Computed values

(0001) surface of ruthenium with all fcc hollow sites occupied by hydrogen atoms, reaction MoOCl4 → MoOCl3* + Cl*, in-plane cell area 1.01 nm² by r2SCAN+rVV10 (remark: this method missed its lab check on barriers; the saddle may be that of another motion) → apparent barrier (transition state vs. separated reactants) -0.46 eV
amorphous HfO2 with 6.7 OH per nm², reaction [C4H10O3Si]H* + Hf(NMe2)4 → [C4H10O3Si]Hf(NMe2)3* + HNMe2 (Hf(NMe2)4 = tetrakis(dimethylamido)hafnium) at a full inhibitor layer of butyltrihydroxysilane (bound by Si(nBu)(OH)3 + OH* → SiC4H11O3* + H2O; 4.2 per nm²), less one molecule per cell,, 1.19 nm² cell by ωB97M-V//r2SCAN+rVV10 (remark: not checked against measurements; one patch of a glass that a learned potential made; the reference layer relaxed to a lower form) → apparent barrier (transition state vs. separated reactants) -0.94 eV, energy barrier with respect to the adsorbed state 0.11 eV, ΔE_rxn (separated reactants → adsorbed products) -2.15 eV, reaction energy from the separated reactants to the separated products -1.37 eV
clean (110) surface of tungsten, reaction SiH2(NEt2)2 → SiH2(NEt2)* + NEt2* (SiH2(NEt2)2 = bis(diethylamino)silane) at a full inhibitor layer of butanethiol (bound by BuSH → C4H9S* + ½ H2; 6.1 per nm²), in-plane cell area 1.48 nm² by rev-vdW-DF2//r2SCAN+rVV10 (remark: not checked against measurements; from a constrained structure, not a true saddle; the inhibitors move aside, over an unknown barrier) → apparent barrier (transition state vs. separated reactants) 8.73 eV, energy barrier with respect to the adsorbed state 9.14 eV, ΔE‡ shift of the TS level by the inhibitor (inhibited − uninhibited, best site on each) 11.86 eV